Within r²SCAN, HfCo2P2 (I4/mmm, #139) is found to have a Co–P nearest-neighbor distance of 2.19 angstrom and a Hf–P nearest-neighbor distance of 2.83 angstrom.